First-principles data

Task: estimate the r2SCAN result for RuO3 (space group P6322).
Answer: worst-axis resistivity scaling figure of merit ρ0 × λ 34.8 ×10⁻¹⁶ Ω m²

Q: What does r2SCAN give for the Ni-Rh compound Ni3Rh13 (space group Amm2)?
A: The average QTAIM charge of Ni is 0.24 e and the average QTAIM charge of Rh is -0.06 e.

Q: What does HSE06 give for CeNaTeSe (space group R3m)?
A: The calculated minimum direct band gap is 2.40 eV.

Q: What does r2SCAN give for the La-Rh-Sn compound La3Rh2Sn4 (space group C2/m)?
A: The 450 nm reflectance is 44 %, the 550 nm reflectance is 47 %, the 633 nm reflectance is 47 % and the 650 nm reflectance is 47 %.

Task: estimate the r2SCAN result for Sr5Ca4 (space group I4/mmm).
Answer: E_f 0.0 eV per atom

Q: What does r2SCAN give for the Hf-Mn-Zn compound Hf4MnZn3 (space group P4/mmm)?
A: The bare plasma frequency ωpl is 2.65 eV, the square root of the mean-square Fermi velocity is 3.61 ×10⁵ m/s, the interconnect figure of merit ρλ is 26.9 ×10⁻¹⁶ Ω m², the smallest principal plasma frequency is 1.22 eV, the ωp,max is 3.13 eV and the ρ × λ (best axis) is 19.5 ×10⁻¹⁶ Ω m².

Q: What does r2SCAN+U give for the potassium silver plutonium oxide K3AgPu2O9 (space group P-3m1)?
A: The average QTAIM charge of K is 0.87 e, the average QTAIM charge of Ag is 0.93 e, the average QTAIM charge of Pu is 2.70 e and the average QTAIM charge of O is -0.99 e.

Task: estimate the r2SCAN+rVV10 result for HgSb2 (space group I41/amd).
Answer: Hg 5d orbital occupancy per atom 9.9, mean energy of the filled mercury 5d states measured from the Fermi level -7.28 eV, Sb 5s orbital occupancy per atom 1.8, mean energy of the filled antimony 5s states measured from the Fermi level -9.18 eV, Sb 5p orbital occupancy per atom 3.4 and mean energy of the filled antimony 5p states measured from the Fermi level -3.13 eV

Task: estimate the r2SCAN+rVV10 result for the barium zinc arsenide BaZnAs2 (space group I4/mmm).
Answer: Re(ε) at 633 nm 5.2 and imaginary permittivity ε″ at 633 nm 2.3

Q: What does r2SCAN give for AlAg2AsS4 (space group P1)?
A: The C44 is 16.1 GPa, the C55 is 16.6 GPa, the C66 is 13.9 GPa, the C14 is 5.0 GPa, the C15 is 5.6 GPa and the C16 is 2.0 GPa.

Task: estimate the r2SCAN result for the Ca-Mg-Co compound CaMg14Co (space group Pm).
Answer: Co 3d orbital occupancy per atom 7.9 and mean energy of the filled cobalt 3d states measured from the Fermi level -2.21 eV

Task: estimate the r2SCAN+rVV10 shifted to the HSE06 gap result for C10H6BrN3S (space group P-1).
Answer: refractive index at 589 nm for light polarized at 35° to b 1.57, index of refraction at 22° to the a-axis for a wavelength of 589 nm 2.10 and refractive index at 46° from [001] at a wavelength of 589 nm 2.37

Q: What does r2SCAN give for the Ti-Ta-Al compound Ti2TaAl3 (space group Cmmm)?
A: The density of states at the Fermi energy is 0.59 per eV per atom.

Task: estimate the r2SCAN result for ScMnNiP2 (space group I-4m2).
Answer: interband ε2 at 3 eV 14 and interband ε2 at 5 eV 8.3

Q: What does r2SCAN give for the Y-V-Ni compound Y2VNi9 (space group P4/mmm)?
A: The bare Drude plasma energy is 2.70 eV, the lowest unscreened intraband plasma energy over electric-field directions is 2.53 eV, the lowest plasmon energy is 14.46 eV, the fraction of incident sunlight absorbed by an opaque specimen is 39 %, the daylight transmittance of a 10 nm film is 12 % and the energy width ΔE of the hyperbolic window is 0.00 eV.

Q: What does r2SCAN+rVV10 give for C6H13O3P (space group P21/m)?
A: The Vzz(P) is -4.99 ×10²¹ V/m² and the P quadrupolar asymmetry parameter ηQ is 0.16.